Computed values

## the reaction AlH(CH3)2* + ScCl3* → AlH(CH3)2Cl* + ScCl2* on Al/Sc-terminated Al3Sc(111)
rev-vdW-DF2 results
remark: the saddle has no imaginary mode on a rigid slab
transition-state Sc–Cl bond length for the bond being broken: 4.03 Å
aluminum-chlorine distance in the activated complex (bond being formed): 2.47 Å
net atomic Bader charges summed over the adsorbate in the transition state: -0.86 e
ΔZPE‡ (forward): 0.01 eV